Relaxed structures from a DFT study of Ti on Au's site at the 1/2⟨110⟩ 60° dislocation in Au (Fm-3m)

They can include metastable forms and reference structures, such as a clean host or a free molecule. Learned potentials proposed many of the starting structures, and made any amorphous part.

The defect in the dipole's cell (Au629Ti), relaxed in PBEsol with the first 423 atoms held:
630
Lattice="43.9403 0 -0.7218 1.2405 28.2963 0.7132 0 0 8.6613" pbc="T T T"
Au 20.598 1.246 -0.286
Au 22.343 3.484 -0.265
Au 42.462 10.467 -0.264
Au 44.093 12.923 -0.321
Au 29.203 5.614 -0.243
Au 34.266 5.583 -0.192
Au 24.117 5.735 -0.234
Au 30.933 7.942 -0.177
Au 25.957 8.037 -0.189
Au 40.888 8.031 -0.162
Au 37.557 10.347 -0.157
Au 39.202 12.779 -0.186
Au 41.219 1.049 -0.068
Au 39.33 5.637 -0.109
Au 35.922 7.942 -0.146
Au 32.637 10.303 -0.128
Au 27.719 10.375 -0.126
Au 42.842 3.41 -0.025
Au 24.541 12.894 -0.036
Au 21.354 15.452 0.074
Au 19.93 20.302 0.224
Au 3.418 10.666 0.269
Au 1.867 8.208 0.388
Au 1.799 15.387 0.369
Au 20.11 27.293 0.397
Au 0.494 5.775 0.713
Au 44.384 24.811 0.692
Au 2.457 1.239 0.805
Au 4.097 3.591 0.917
Au 7.662 1.351 1.085
Au 18.012 1.334 1.193
Au 12.848 1.4 1.218
Au 19.751 3.582 1.217
Au 31.735 5.588 1.218
Au 26.666 5.664 1.198
Au 21.545 5.822 1.233
Au 5.761 5.899 1.224
Au 43.357 8.107 1.224
Au 40.011 10.398 1.245
Au 41.647 12.837 1.196
Au 43.294 15.285 1.17
Au 9.334 3.659 1.262
Au 14.542 3.7 1.284
Au 36.798 5.597 1.295
Au 16.305 5.97 1.303
Au 33.429 7.931 1.283
Au 28.44 7.978 1.257
Au 38.409 7.977 1.301
Au 23.492 8.119 1.263
Au 18.646 8.322 1.307
Au 30.175 10.324 1.317
Au 35.1 10.313 1.308
Au 25.274 10.454 1.323
Au 43.805 1.14 1.448
Au 40.27 3.332 1.357
Au 41.872 5.698 1.374
Au 11.007 5.981 1.366
Au 9.122 8.33 1.445
Au 13.89 8.419 1.369
Au 20.42 10.669 1.357
Au 15.572 10.831 1.417
Au 22.11 13.006 1.426
Au 10.721 10.801 1.496
Au 12.356 13.234 1.533
Au 17.24 13.196 1.471
Au 18.917 15.545 1.533
Au 4.005 22.616 1.545
Au 2.067 27.171 1.468
Au 5.866 10.718 1.619
Au 7.485 13.149 1.627
Au 9.132 15.587 1.625
Au 14.023 15.634 1.564
Au 20.619 17.889 1.6
Au 10.79 18.008 1.618
Au 15.715 18.008 1.606
Au 7.477 20.34 1.625
Au 12.456 20.394 1.639
Au 9.081 22.722 1.625
Au 5.604 24.982 1.56
Au 7.237 27.334 1.633
Au 4.296 8.295 1.67
Au 4.246 15.476 1.737
Au 5.88 17.917 1.686
Au 2.531 20.204 1.712
Au 17.445 20.357 1.665
Au 14.144 22.739 1.703
Au 19.211 22.674 1.725
Au 10.732 25.063 1.705
Au 0.971 10.565 1.813
Au 2.598 13.026 1.765
Au 0.98 17.745 1.847
Au 20.953 24.951 1.775
Au 15.841 25.058 1.786
Au 12.407 27.382 1.825
Au 17.54 27.356 1.858
Au 43.414 27.073 2.108
Au 1.488 3.501 2.22
Au 3.093 5.848 2.314
Au 5.052 1.319 2.366
Au 20.598 1.246 2.601
Au 10.262 1.38 2.627
Au 22.343 3.484 2.622
Au 6.723 3.623 2.591
Au 29.203 5.614 2.644
Au 42.462 10.467 2.623
Au 44.093 12.923 2.566
Au 44.024 20.101 2.555
Au 15.429 1.388 2.66
Au 11.938 3.695 2.737
Au 17.148 3.66 2.698
Au 34.266 5.583 2.695
Au 24.117 5.735 2.653
Au 18.942 5.908 2.709
Au 30.933 7.942 2.711
Au 35.922 7.942 2.741
Au 25.957 8.037 2.698
Au 40.888 8.031 2.725
Au 21.054 8.219 2.725
Au 37.557 10.347 2.73
Au 39.202 12.779 2.701
Au 41.219 1.049 2.819
Au 39.33 5.637 2.779
Au 8.383 5.939 2.796
Au 13.651 5.997 2.784
Au 11.514 8.386 2.846
Au 16.263 8.397 2.781
Au 32.637 10.303 2.759
Au 27.719 10.375 2.761
Au 22.843 10.556 2.78
Au 17.998 10.77 2.828
Au 42.842 3.41 2.863
Au 13.146 10.839 2.897
Au 24.541 12.894 2.851
Au 19.678 13.114 2.891
Au 14.798 13.238 2.943
Au 1.439 22.538 2.922
Au 3.031 24.902 2.941
Au 6.713 8.3 2.967
Au 8.297 10.752 2.992
Au 9.92 13.196 3.019
Au 21.354 15.452 2.961
Au 11.576 15.624 3.033
Au 16.472 15.608 2.99
Au 18.173 17.963 3.049
Au 6.548 22.679 3.028
Au 4.653 27.264 2.984
Au 5.044 13.1 3.134
Au 6.69 15.538 3.118
Au 8.333 17.971 3.086
Au 13.252 18.023 3.052
Au 4.998 20.283 3.091
Au 19.93 20.302 3.111
Au 9.963 20.378 3.069
Au 14.952 20.387 3.098
Au 11.613 22.74 3.112
Au 8.168 25.039 3.072
Au 3.418 10.666 3.156
Au 3.428 17.845 3.199
Au 16.676 22.719 3.165
Au 18.393 25.019 3.232
Au 13.289 25.069 3.204
Au 9.827 27.364 3.191
Au 1.867 8.208 3.275
Au 1.799 15.387 3.256
Au 20.11 27.293 3.284
Au 14.975 27.384 3.3
Au 0.494 5.775 3.6
Au 44.384 24.811 3.579
Au 2.457 1.239 3.692
Au 4.097 3.591 3.804
Au 7.662 1.351 3.972
Au 18.012 1.334 4.08
Au 12.848 1.4 4.105
Au 19.751 3.582 4.104
Au 9.334 3.659 4.149
Au 31.735 5.588 4.105
Au 26.666 5.664 4.085
Au 21.545 5.822 4.12
Au 5.761 5.899 4.111
Au 28.44 7.978 4.144
Au 43.357 8.107 4.111
Au 40.011 10.398 4.132
Au 41.647 12.837 4.083
Au 43.294 15.285 4.057
Au 40.27 3.332 4.244
Au 14.542 3.7 4.171
Au 36.798 5.597 4.182
Au 16.305 5.97 4.191
Au 33.429 7.931 4.17
Au 38.409 7.977 4.188
Au 23.492 8.119 4.15
Au 18.646 8.322 4.194
Au 30.175 10.324 4.204
Au 35.1 10.313 4.195
Au 25.274 10.454 4.21
Au 20.42 10.669 4.245
Au 43.805 1.14 4.335
Au 41.872 5.698 4.261
Au 11.007 5.981 4.253
Au 9.122 8.33 4.332
Au 13.89 8.419 4.257
Au 15.572 10.831 4.304
Au 22.11 13.006 4.313
Au 10.721 10.801 4.383
Au 12.356 13.234 4.42
Au 17.24 13.196 4.358
Au 18.917 15.545 4.42
Au 4.005 22.616 4.433
Au 5.604 24.982 4.447
Au 2.067 27.171 4.355
Au 5.866 10.718 4.506
Au 7.485 13.149 4.514
Au 9.132 15.587 4.512
Au 14.023 15.634 4.451
Au 20.619 17.889 4.487
Au 10.79 18.008 4.505
Au 15.715 18.008 4.493
Au 7.477 20.34 4.512
Au 12.456 20.394 4.526
Au 9.081 22.722 4.512
Au 7.237 27.334 4.52
Au 4.296 8.295 4.557
Au 4.246 15.476 4.624
Au 5.88 17.917 4.573
Au 2.531 20.204 4.599
Au 17.445 20.357 4.552
Au 14.144 22.739 4.59
Au 19.211 22.674 4.612
Au 10.732 25.063 4.592
Au 0.971 10.565 4.7
Au 2.598 13.026 4.652
Au 0.98 17.745 4.734
Au 20.953 24.951 4.662
Au 15.841 25.058 4.673
Au 12.407 27.382 4.712
Au 17.54 27.356 4.746
Au 43.414 27.073 4.996
Au 1.488 3.501 5.107
Au 3.093 5.848 5.201
Au 5.052 1.319 5.253
Au 44.024 20.101 5.442
Au 20.598 1.246 5.488
Au 10.262 1.38 5.514
Au 15.429 1.388 5.547
Au 22.343 3.484 5.51
Au 6.723 3.623 5.478
Au 29.203 5.614 5.531
Au 24.117 5.735 5.54
Au 42.462 10.467 5.51
Au 44.093 12.923 5.453
Au 11.938 3.695 5.624
Au 17.148 3.66 5.586
Au 34.266 5.583 5.582
Au 18.942 5.908 5.596
Au 30.933 7.942 5.598
Au 35.922 7.942 5.628
Au 25.957 8.037 5.586
Au 40.888 8.031 5.612
Au 21.054 8.219 5.612
Au 32.637 10.303 5.647
Au 37.557 10.347 5.617
Au 27.719 10.375 5.648
Au 39.202 12.779 5.588
Au 41.219 1.049 5.706
Au 39.33 5.637 5.666
Au 8.383 5.94 5.683
Au 13.651 5.997 5.671
Au 11.514 8.386 5.733
Au 16.263 8.397 5.668
Au 22.843 10.556 5.667
Au 17.998 10.77 5.715
Au 24.541 12.894 5.738
Au 42.842 3.41 5.75
Au 13.145 10.839 5.784
Au 19.678 13.114 5.778
Au 14.798 13.238 5.83
Au 21.354 15.452 5.848
Au 1.439 22.538 5.809
Au 3.031 24.902 5.828
Au 6.713 8.3 5.855
Au 8.297 10.752 5.879
Au 9.92 13.196 5.906
Au 11.576 15.624 5.92
Au 16.472 15.608 5.877
Au 13.252 18.023 5.939
Au 18.173 17.963 5.936
Au 6.548 22.679 5.916
Au 4.653 27.264 5.871
Au 3.418 10.666 6.043
Au 5.044 13.1 6.021
Au 6.69 15.538 6.005
Au 8.333 17.971 5.973
Au 4.998 20.283 5.978
Au 19.93 20.302 5.998
Au 9.963 20.378 5.956
Au 14.952 20.387 5.985
Au 11.613 22.74 5.999
Au 8.168 25.039 5.959
Au 1.799 15.387 6.143
Au 3.428 17.845 6.086
Au 16.676 22.719 6.052
Au 18.393 25.019 6.119
Au 13.289 25.069 6.091
Au 9.827 27.364 6.078
Au 1.867 8.208 6.162
Au 20.11 27.293 6.171
Au 14.975 27.384 6.187
Au 0.494 5.775 6.487
Au 44.384 24.811 6.466
Au 2.457 1.239 6.579
Au 4.097 3.591 6.692
Au 7.662 1.351 6.859
Au 43.294 15.285 6.944
Au 18.012 1.334 6.968
Au 12.848 1.4 6.992
Au 19.751 3.582 6.991
Au 9.334 3.659 7.037
Au 31.735 5.588 6.992
Au 26.666 5.664 6.973
Au 21.545 5.822 7.007
Au 5.761 5.899 6.998
Au 28.44 7.978 7.031
Au 23.492 8.119 7.038
Au 43.357 8.107 6.999
Au 40.011 10.398 7.019
Au 41.647 12.837 6.971
Au 40.27 3.332 7.131
Au 14.542 3.7 7.058
Au 36.798 5.597 7.069
Au 41.872 5.698 7.149
Au 11.007 5.981 7.14
Au 16.305 5.97 7.078
Au 33.429 7.931 7.057
Au 38.409 7.977 7.075
Au 18.646 8.322 7.081
Au 13.89 8.419 7.144
Au 30.175 10.324 7.091
Au 35.1 10.313 7.083
Au 25.274 10.454 7.098
Au 20.42 10.669 7.131
Au 43.805 1.14 7.223
Au 9.122 8.33 7.219
Au 15.572 10.831 7.191
Au 22.11 13.006 7.2
Au 17.24 13.196 7.245
Au 2.067 27.171 7.242
Au 10.721 10.801 7.27
Au 12.356 13.234 7.307
Au 18.917 15.545 7.307
Au 14.023 15.634 7.338
Au 4.005 22.616 7.32
Au 5.604 24.982 7.334
Au 4.296 8.295 7.444
Au 5.866 10.718 7.393
Au 7.485 13.149 7.402
Au 9.132 15.587 7.399
Au 20.619 17.889 7.374
Au 10.79 18.008 7.392
Au 15.715 18.008 7.38
Au 7.477 20.34 7.399
Au 12.456 20.394 7.413
Au 17.445 20.357 7.439
Au 9.081 22.722 7.399
Au 7.237 27.334 7.407
Au 2.598 13.026 7.539
Au 4.246 15.476 7.511
Au 5.88 17.917 7.461
Au 2.531 20.204 7.486
Au 14.144 22.739 7.477
Au 19.211 22.674 7.499
Au 20.953 24.951 7.549
Au 10.732 25.063 7.479
Au 0.971 10.565 7.586
Au 0.98 17.745 7.621
Au 15.841 25.058 7.56
Au 12.407 27.382 7.599
Au 17.54 27.356 7.633
Au 43.414 27.073 7.883
Au 1.488 3.502 7.994
Au 5.052 1.319 8.14
Au 3.093 5.848 8.088
Au 44.024 20.101 8.33
Au 10.262 1.38 8.401
Au 15.429 1.388 8.434
Au 6.723 3.623 8.365
Au 11.938 3.695 8.511
Au 17.148 3.66 8.472
Au 18.942 5.908 8.483
Au 21.054 8.219 8.499
Au 8.383 5.939 8.569
Au 13.651 5.997 8.558
Au 11.514 8.386 8.62
Au 16.263 8.397 8.555
Au 22.843 10.556 8.554
Au 17.998 10.77 8.602
Au 6.713 8.3 8.741
Au 13.146 10.839 8.671
Au 19.678 13.114 8.665
Au 14.798 13.238 8.717
Au 1.439 22.538 8.695
Au 3.031 24.902 8.715
Au 8.297 10.752 8.766
Au 9.92 13.196 8.793
Au 11.576 15.624 8.807
Au 16.472 15.608 8.764
Au 13.252 18.023 8.826
Au 18.173 17.963 8.823
Au 9.963 20.378 8.843
Au 6.548 22.679 8.802
Au 8.168 25.039 8.846
Au 4.653 27.264 8.757
Au 5.044 13.1 8.908
Au 6.69 15.538 8.892
Au 8.333 17.971 8.86
Au 4.998 20.283 8.865
Au 14.952 20.387 8.872
Au 11.613 22.74 8.886
Au 16.676 22.719 8.939
Au 3.428 17.845 8.973
Au 18.393 25.019 9.006
Au 13.289 25.069 8.977
Au 9.827 27.364 8.965
Au 14.975 27.384 9.074
Au 30.897 0.948 -0.375
Au 25.762 1.043 -0.358
Au 36.052 0.96 -0.274
Au 27.481 3.314 -0.308
Au 32.586 3.256 -0.282
Au 37.71 3.283 -0.155
Au 40.848 15.215 -0.199
Au 42.472 17.647 -0.217
Au 29.423 12.728 -0.065
Au 34.316 12.702 -0.105
Au 35.973 15.122 -0.088
Au 37.593 17.569 -0.057
Au 31.097 15.096 -0.015
Au 26.218 15.231 0.034
Au 32.741 17.505 0.032
Au 39.174 20.024 -0.024
Au 27.901 17.572 0.097
Au 23.052 17.79 0.144
Au 29.627 19.937 0.143
Au 34.356 19.949 0.09
Au 37.462 22.377 0.128
Au 24.834 20.127 0.2
Ti 32.228 22.316 0.151
Au 26.961 22.427 0.215
Au 33.89 24.596 0.191
Au 28.715 24.676 0.228
Au 21.763 22.608 0.272
Au 39.14 24.69 0.319
Au 23.532 24.858 0.302
Au 30.445 26.94 0.267
Au 35.608 26.938 0.294
Au 25.277 27.092 0.324
Au 40.815 26.995 0.544
Au 42.773 22.467 0.582
Au 33.47 0.942 1.095
Au 28.334 0.976 1.067
Au 23.184 1.139 1.118
Au 30.033 3.276 1.137
Au 35.144 3.259 1.213
Au 24.919 3.388 1.151
Au 38.636 0.983 1.28
Au 36.761 12.733 1.305
Au 38.408 15.17 1.306
Au 40.023 17.601 1.318
Au 41.593 20.022 1.276
Au 31.87 12.696 1.362
Au 26.977 12.794 1.392
Au 33.536 15.097 1.395
Au 35.169 17.521 1.433
Au 28.654 15.14 1.454
Au 23.785 15.34 1.499
Au 30.326 17.506 1.513
Au 36.76 19.988 1.488
Au 25.475 17.675 1.567
Au 27.242 20.016 1.617
Au 31.999 19.96 1.56
Au 34.797 22.339 1.568
Au 29.654 22.362 1.601
Au 31.357 24.612 1.619
Au 22.396 20.227 1.661
Au 40.106 22.417 1.683
Au 24.338 22.521 1.692
Au 36.529 24.656 1.653
Au 26.128 24.754 1.709
Au 33.028 26.931 1.707
Au 27.863 27.002 1.734
Au 38.207 26.966 1.827
Au 22.69 27.199 1.808
Au 41.771 24.724 1.986
Au 30.897 0.949 2.509
Au 25.763 1.045 2.53
Au 36.049 0.959 2.613
Au 27.479 3.321 2.576
Au 32.587 3.256 2.604
Au 37.708 3.28 2.733
Au 40.848 15.216 2.688
Au 42.47 17.648 2.67
Au 29.422 12.727 2.822
Au 34.317 12.698 2.78
Au 35.974 15.123 2.8
Au 37.592 17.569 2.83
Au 31.096 15.094 2.872
Au 26.218 15.23 2.921
Au 32.745 17.487 2.922
Au 39.172 20.023 2.861
Au 27.898 17.568 2.984
Au 23.051 17.791 3.031
Au 29.621 19.93 3.035
Au 34.378 19.92 2.986
Au 32.237 22.347 3.002
Au 37.481 22.378 3.012
Au 24.835 20.127 3.087
Au 26.95 22.433 3.098
Au 33.951 24.646 3.092
Au 28.738 24.672 3.108
Au 21.759 22.608 3.158
Au 39.149 24.694 3.205
Au 23.534 24.858 3.189
Au 30.444 26.948 3.155
Au 35.617 26.945 3.182
Au 25.277 27.092 3.212
Au 40.819 26.997 3.43
Au 42.778 22.468 3.469
Au 33.469 0.945 3.983
Au 28.327 0.991 3.954
Au 23.183 1.141 4.005
Au 30.035 3.272 4.025
Au 24.919 3.389 4.038
Au 35.145 3.26 4.101
Au 38.638 0.984 4.168
Au 31.87 12.694 4.249
Au 36.761 12.73 4.192
Au 38.408 15.17 4.192
Au 40.022 17.603 4.206
Au 41.592 20.024 4.162
Au 26.978 12.795 4.279
Au 28.655 15.141 4.342
Au 33.54 15.079 4.284
Au 35.169 17.515 4.325
Au 23.785 15.341 4.386
Au 30.326 17.501 4.397
Au 36.771 19.99 4.381
Au 25.475 17.676 4.454
Au 31.995 19.928 4.451
Au 27.241 20.023 4.504
Au 22.395 20.227 4.548
Au 34.871 22.339 4.459
Au 29.573 22.36 4.502
Au 31.331 24.634 4.529
Au 36.55 24.661 4.544
Au 40.113 22.418 4.57
Au 24.33 22.523 4.578
Au 26.132 24.755 4.595
Au 33.022 26.938 4.595
Au 27.866 27.002 4.62
Au 38.214 26.971 4.715
Au 22.689 27.199 4.694
Au 41.773 24.725 4.875
Au 30.898 0.945 5.4
Au 25.762 1.045 5.417
Au 36.05 0.959 5.5
Au 27.48 3.319 5.47
Au 32.587 3.256 5.492
Au 37.708 3.281 5.619
Au 40.848 15.216 5.575
Au 42.47 17.648 5.557
Au 29.421 12.727 5.71
Au 34.318 12.694 5.673
Au 35.974 15.122 5.686
Au 37.594 17.57 5.718
Au 31.096 15.092 5.76
Au 26.218 15.229 5.808
Au 32.746 17.491 5.804
Au 39.176 20.025 5.751
Au 27.898 17.569 5.871
Au 23.052 17.79 5.917
Au 29.621 19.93 5.917
Au 34.377 19.928 5.858
Au 37.477 22.378 5.907
Au 33.95 24.647 5.949
Au 24.836 20.128 5.973
Au 26.949 22.433 5.992
Au 32.221 22.352 5.957
Au 21.76 22.608 6.047
Au 28.74 24.673 6.003
Au 30.445 26.948 6.04
Au 39.144 24.693 6.094
Au 23.533 24.859 6.077
Au 35.618 26.947 6.069
Au 25.277 27.093 6.098
Au 40.818 26.996 6.319
Au 42.772 22.468 6.357
Au 28.334 0.975 6.841
Au 33.468 0.942 6.872
Au 23.184 1.14 6.892
Au 30.033 3.274 6.912
Au 24.919 3.388 6.925
Au 35.143 3.258 6.988
Au 38.636 0.982 7.055
Au 31.87 12.694 7.137
Au 36.761 12.733 7.079
Au 38.408 15.171 7.08
Au 40.024 17.602 7.093
Au 41.594 20.023 7.051
Au 26.977 12.794 7.167
Au 28.654 15.14 7.229
Au 33.536 15.096 7.17
Au 35.17 17.519 7.213
Au 23.785 15.34 7.273
Au 30.325 17.505 7.283
Au 25.475 17.675 7.341
Au 31.997 19.96 7.343
Au 36.761 19.991 7.272
Au 27.241 20.018 7.393
Au 22.397 20.226 7.434
Au 34.79 22.348 7.354
Au 29.649 22.368 7.402
Au 31.361 24.609 7.443
Au 36.526 24.657 7.435
Au 40.102 22.417 7.456
Au 24.338 22.521 7.466
Au 26.128 24.753 7.481
Au 33.029 26.928 7.486
Au 27.863 27.001 7.505
Au 38.207 26.966 7.604
Au 22.689 27.199 7.581
Au 41.768 24.724 7.762
